First-principles data

We ran Stillinger-Weber (force field) on Hg4S2SeTe (space group P3m1) (P3m1 order with 30% unlike pairs) and found that its energy relative to the P3m1 order with 40% unlike pairs is -0.067 meV/atom.

We ran PBE+D3(BJ) on ordered GaTe<sub>0.5</sub>Se<sub>0.5</sub> (space group #156) (P3m1 order with 10% unlike pairs) and found that its energy relative to the P3m1 order with 40% unlike pairs is 0.295 meV/atom.

We ran GGA-PBEsol on In2GaAlN4 (space group P3m1) (P3m1 order with 10% unlike pairs) (remark: doubtful: it includes the strain energy of another functional's geometry) and found that its energy relative to the P3m1 order with 40% unlike pairs is 1.215 meV/atom.